First-principles data

Formula, Symmetry, Case, Method, Remark, Result
bixbyite indium oxide, -, "Sc replacing In, C2-symmetric In site, neutral", PBEsol, -, distance from Sc to O (the 2 nearest O) 2.09 Å; stretching force constant between Sc and O (the 2 nearest O) 3.9 eV/Å²; distance from Sc to O (the 3rd to 4th nearest O) 2.13 Å; stretching force constant between Sc and O (the 3rd to 4th nearest O) 3.0 eV/Å²; distance from Sc to O (the 5th to 6th nearest O) 2.20 Å; stretching force constant between Sc and O (the 5th to 6th nearest O) 1.9 eV/Å²
HfF4(100), -, "ligand transfer F* + Al(CH3)3 → CH3* + AlF(CH3)2, which hands CH3 to a top Hf atom (originally bonded to 6 F), 1.52 nm² cell", ωB97M-V//r²SCAN+rVV10, r2SCAN+rVV10 missed its lab check on barriers; a higher saddle may lie on the way, "activation barrier (from the adsorbed state) 0.11 eV; transition-state energy (relative to the separated reactants) -1.35 eV; reverse barrier (from the adsorbed products) 0.43 eV; overall barrier (largest rise from any state to a later one, desorption included) 1.92 eV"
surface reaction CHCHO_ads → C₂H₂_ads + O_ads on single-crystal Ir(211), -, -, harmonic transition-state theory on rev-vdW-DF2, this method missed its lab check on barriers, "log10 of the forward rate constant in s⁻¹ (200 °C) 2.8; log10 of the forward rate constant in s⁻¹ (300 °C) 4.5; log10 of the forward rate constant in s⁻¹ (400 °C) 5.7; log10 of the backward rate constant in s⁻¹ (300 °C, per site at unit coverages) -1.5"
α-cristobalite SiO₂(101) with 4.9 single Si-OH groups per nm², -, "reaction O-Hf(C5H5)2Cl* + H2O → O-Hf(C5H5)2(OH)* + HCl (co-reactant's ligand exchange; following O-H* + HfCp2Cl2 → O-Hf(C5H5)2Cl* + HCl; the grafted Hf is bonded to one O of the surface), 1.63 nm² cell", r²SCAN+rVV10, not checked against measurements, "adsorption energy before reaction (negative if bound) -0.71 eV; reaction energy (from the separated reactants to the separated products) 0.52 eV; reaction energy (from the separated reactants to the adsorbed products, before desorption) 0.32 eV; desorption energy of the gaseous product 0.19 eV"
Si(OEt)4 adsorbed on β-Si3N4(0001) with 6.0 NH2 and 6.0 NH per nm², -, "coverage 0.67 per nm², intact", r²SCAN+rVV10, not checked against measurements, adsorption energy (negative if bound) -0.84 eV
HfO2, Pca21, "N on O's site, on the 4a site with 3 Hf + 1 O neighbours at a mean 2.21 Å", DD-RSH-CAM, a charge may not be stable; this method missed its lab check, transition level above valence band (+3/+2) 2.21 eV; transition level below conduction band (+3/+2) 4.89 eV; transition level above valence band (+2/+1) 2.44 eV; transition level below conduction band (+2/+1) 4.66 eV; transition level above valence band (+1/0) 2.45 eV; transition level below conduction band (+1/0) 4.66 eV
polar orthorhombic HfO₂ (space group 29) with cation-site Ca at 3.12% and compensating O vacancies on 1.56% of the O sublattice, -, "clamped to the polar phase's (111) plane at -2% biaxial strain, in its own lowest orientation, one quasi-random Hf31CaO63 cell", r²SCAN+rVV10, -, volume per cation site 32.53 Å³; mean in-plane stress (positive if tensile) -8.4 GPa
ionic dissociation of C₇H₆O₂ in liquid H2O yielding C₇H₅O₂⁻ + H⁺, -, "ligand, in any protonation state: benzoate", ωB97M-V/SMD//B3LYP-D4 with no outer waters and a literature proton hydration energy, this method missed its lab check; the method's mean absolute error on like measurements is 3.0 log units, pKa at 25 °C 5.4; standard Gibbs energy of reaction at 25 °C 31.1 kJ/mol
polar orthorhombic (space group No. 29) HfO₂ co-substituted with Al (12.5% of cation sites) and Si (6.25% of cation sites) plus compensating O-site vacancies (3.12% of O sites), -, "stress-free, one quasi-random Hf26Al4Si2O62 cell", r²SCAN+rVV10, -, density 9.235 g/cm³; effective polar phonon frequency 285 cm-1
the aqueous cleavage of the Si-O bond of Si(OSiH3)(OH)F-OSiH3 (a cluster model of SiO2) by acid hydrolysis with H3O⁺, -, "3 further explicit waters, etchant at 1 mol/L, associative path", r²SCAN-D4/SMD//B3LYP-D4, "this method missed its lab check; probably too high, as the hydronium must stay beside the bond", "Gibbs energy of the reactant complex relative to the separated reactants (25 °C) 32.2 kJ/mol; Gibbs energy of the first transition state relative to the separated reactants (Si-O forms, 25 °C) 62.3 kJ/mol; Gibbs energy of the first intermediate relative to the separated reactants (adduct, 25 °C) 62.0 kJ/mol; Gibbs energy of the second transition state relative to the separated reactants (2 H transfers, 25 °C) 73.0 kJ/mol; Gibbs energy of the second intermediate relative to the separated reactants (adduct, 25 °C) 74.8 kJ/mol; Gibbs energy of the third transition state relative to the separated reactants (Si-O breaks, 25 °C) 77.5 kJ/mol"
amorphous form of InGaZnO₄, -, "O atom (bonded to 1 In and 3 Zn; 2.60 Å from the defect) at an O vacancy holding one H (charge -1; as H on metal; the missing O was bonded to 2 In and 2 Zn; nearest metals Zn at 1.6 Å, Zn at 2.2 Å, In at 2.3 Å, In at 2.6 Å and Zn at 3.1 Å)", HSE06 on r²SCAN geometries, "such values missed their lab check; a learned potential made the glass; it may ionize in a larger cell; metals trap two of the electrons, and in HSE06 such forms are almost never as stable as charge +1; includes a lasting rearrangement of the glass", quadrupole coupling C_Q of ¹⁷O 1.45 MHz
ruthenium aluminide, "Pm-3m, cubic", "Fe replacing Ru, rich limits set by the pure elements or spontaneous vacancies, ignoring other compounds", RPBE on r²SCAN geometries, not checked against measurements, "solution energy (Ru-rich, Fe from bulk Fe) 0.50 eV; solution energy (Al-rich, Fe from bulk Fe) -0.77 eV"
gas-phase dissociative electron attachment e⁻ + Hdmpd → CH3C(CH)CH3 + CH3CCH2⁻, -, "parent molecule: 2,4-dimethyl-1,3-pentadiene", PBE0-D3(BJ)//ωB97X-D3(BJ), not checked against measurements, thermochemical threshold energy at 0 K 4.14 eV
reaction Ru(EtCp)* → Ru* + (EtCp)* on Ru(10-11), -, -, optB88-vdW//rev-vdW-DF2, this method puts whole depositions too far uphill, reaction energy (each species adsorbed separately) 0.07 eV
gas-phase reaction e + SnF₂(NH₂)₂ → NH₂⁺ + SnF₂(NH₂) + 2e, -, -, CCSD(T)//ωB97X-D3(BJ), not checked against measurements, thermochemical threshold energy at 0 K 14.31 eV
gas-phase dissociative ionization e⁻ + GeH3(NMe2) → GeH3⁺ + NMe2 + 2 e⁻, -, -, B2GP-PLYP-D3(BJ)//ωB97X-D3(BJ), not checked against measurements, thermochemical threshold energy at 0 K 10.96 eV